Computed values

rev-vdW-DF2 gives the reaction Co(tmeda)Cl2* → Co(tmeda)Cl* + Cl* on Co/Si-terminated CoSi(100) precovered with 5.1 CH3 per nm² (1.56 nm² cell, tmeda: tetramethylethylenediamine) (remark: the barrier may be too high, as the path starts above the reactants' lowest state) a Co-Cl bond length in the transition state (breaking bond) of 2.94 angstrom, a rigid-slab imaginary frequency at the first-order saddle point, given as a positive number of 89 1/cm, a Bader charge on the adsorbate in the transition state (net) of -0.36 e and a zero-point energy correction to the forward activation energy of 0.04 eV.